compound  case  theory  remark  result
a-La0.5Lu0.5O1.225N0.183  -  r²SCAN+rVV10  a learned potential made the glass  ρ 7.59 g/cc
amorphous 89.5TiO2·5.3La2O3·5.3ZrO2  -  r²SCAN+rVV10  a learned potential made the glass  mean Born effective charge (BEC) on lanthanum atoms 4.57 e; mean Born effective charge (BEC) on oxygen atoms -2.65 e; mean Born effective charge (BEC) on titanium atoms 5.21 e; mean Born effective charge (BEC) on zirconium atoms 5.66 e
amorphous 86.5SiO2·9.4ZrO2·4.2Al2O3  -  r²SCAN+rVV10  a learned potential made the glass; the cells have voids; this method failed its lab check; its conductivities tend to be low  vibrational thermal conductivity at 600 K in the Allen–Feldman model 0.959 W/m-K
amorphous MgAl2O4  Hf on Al's site, mean over sites, Fermi level at the valence band's top, against hcp Hf and fcc Al  DFT (r2SCAN)  the same calculation in HSE06 failed its lab check; a learned potential made the glass  E_form for charge state +1 -2.71 eV; E_form for charge state 0 1.30 eV; E_form for charge state -1 5.36 eV